At the vdW-DF level, a neutral Se-on-S antisite in Sn2SSe3 (space group Pmn21) (24-atom cell, from the pure elements) (remark: doubtful: it includes the strain energy of another functional's geometry) shows a formation enthalpy of 0.35 eV. According to r2SCAN, SrIr2As2 (space group I4/mmm) has a cell length a of 4.054 Å, a cell parameter along the c axis of 12.27 Å, a mass per unit volume of 10.24 g/cm3, an average nearest-neighbor distance ⟨dNN⟩ of 2.632 Å and a minimum atomic pair distance r_min of 2.460 Å. At the r2SCAN level, the Nb(Sc) defect (site 1 of 2) in Sc4InSnC2 (space group P-6m2, no. 187) (sublattice concentration 1/16) shows a substitutional energy of 0.27 eV. At the PBEsol level, the Cu(Co) defect (6-fold site) in YCo5 (space group P6/mmm, no. 191) (Cu doping level: 3.33%) shows a cell length a of 4.833 Å, a cell parameter along the c axis of 3.896 Å, an average of the 6 shortest interatomic distances from the doping site of 2.412 Å and a ΔV/V (per-atom volumes) of 0.213 %.